Computed values

SevenNet-0 (machine-learned potential) run on YNbO4 (space group #125) finished: relative energy vs. the P-4m2 polymorph = -215.9 meV/atom
r2SCAN run on M-YTaO4 (space group C2/c) (remark: doubtful: it includes the strain energy of another functional's geometry) finished: relative energy vs. the P-4m2 polymorph = -237.6 meV/atom
PBE run on M'-LuTaO4 (space group #13) (remark: doubtful: it includes the strain energy of another functional's geometry) finished: relative energy vs. the P-4m2 polymorph = -198.6 meV/atom